Calculated properties

With PBE0, we obtain for KMgRbSnTe4 (P4222) (remark: doubtful: it includes the strain energy of another functional's geometry) an energy relative to the I222 ordering of 82.83 meV/atom.